Calculated properties

Ti2NbRu (space group P4/mmm) was studied in DFT-r2SCAN, where its V/N equals 15.9 Å³ per atom.